Crystal  Space group  System  Method  Oxygen-17 quadrupole coupling constant (QCC) [MHz]  Atomic spin population (Voronoi partitioning) [electrons]
alpha-quartz silica  P3₂21, No. 154  substitutional nitrogen on the oxygen site (N_O), charge 0, spin 1/2, about C1 symmetry, nucleus: O with 2 Si at 1.61 Å, 2.69 Å from the atom with the most spin, the lower in isotropic coupling's size of 2 such  r2SCAN on HSE06 geometries  -5.07  0.005